{"formula": "InGaZnO4 with an amorphous structure", "case": "Zn atom (bonded to 5 O; 3.82 Å from the defect) at an O vacancy (charge +2; the missing O was bonded to 3 In and 1 Ga; nearest metals In at 2.2 Å, Ga at 2.4 Å, In at 2.4 Å, In at 2.6 Å and Ga at 3.4 Å)", "xc": "r²SCAN", "remark": "such values missed their lab check; a learned potential made the glass; the sign means little, as η is near 1", "nuclear quadrupole coupling constant C_Q of ⁶⁷Zn [MHz]": -8.3, "asymmetry parameter of the nuclear quadrupole interaction": 0.91}